Compound; Symmetry; Case; Method; Nuclear quadrupole coupling constant (NQCC) of gallium-69 [MHz]; net spin within the atom's Voronoi cell [electrons]
wurtzite GaN; P63mc; Ga on N's site, charge -1, spin 1/2, about Cs symmetry, nucleus: Ga with 3 N at 1.97 to 1.98 Å and 1 Ga at 2.20 Å, 2.2 Å from the atom with the most spin; r2SCAN on HSE06 geometries; -26.8; 0.013